Computed values

Q: What does AFQMC on the volume (against r²SCAN) give for SiTe2 (silicon ditelluride) (I-42d, #122)?
A: The correction by AFQMC to the volume is -5.7 %.